We ran DFT-PBE on a C_N center (next to 3 Ge and 1 Si) in ordered Ge1.5Si1.5N4 (space group R-3m, rhombohedral) (1-in-16 replacement) and found that its theoretical widest gap near the Fermi level is 1.109 eV and its theoretical gap between filled and empty levels is 0.000 eV. We ran rev-vdW-DF2 on ZnTlY3As3P (space group R3m, rhombohedral) (remark: doubtful: it includes the strain energy of another functional's geometry) and found that its energy of mixing from Y3TlZnP4 and Y3TlZnAs4 in the P-43m structure is -0.923 meV/atom. We ran PBE+D3(BJ) on Re3MoS3Se2Te3 (space group Cm) and found that its theoretical band gap is 0.00 eV. We ran DFT-PBEsol on a Zr_Ge center in a sheet of GeSe2 (1-in-12 replacement) and found that its theoretical gap between filled and empty levels is 0.000 eV.